Computed values

HSE06 run on tungsten oxydichloride (P42/mcm) finished: bandgap calculated with the HSE06 hybrid functional = 0.37 eV
r2SCAN run on Mg2BN2Br (C2/c) finished: theoretical bandgap = 3.97 eV
r2SCAN run on Li2PbF6 (P-31m) finished: theoretical bandgap = 3.91 eV
HSE06 run on CsAuC2 (P42/mmc) finished: theoretical bandgap = 2.95 eV
r2SCAN+U run on Mn3Fe2O2F8 (P21/c) finished: magnetic moment per atom = 0.00 μB/atom
r2SCAN run on TiSn(BO3)2 (R-3) finished: ρ_calc = 4.24 g/cm³, E_compound − E_competing phases = 59 meV/atom, cohesive energy per atom = 6.24 eV per atom
r2SCAN+U run on NiFeF6 (P21/c) finished: average volume per atom = 11.6 Å^3/atom
r2SCAN run on SrIrIn4 (Pmma) finished: ρ_calc = 8.44 g/cm³, E_compound − E_competing phases = -23 meV/atom, cohesive energy per atom = 3.57 eV per atom, N(EF) = 0.23 per eV per atom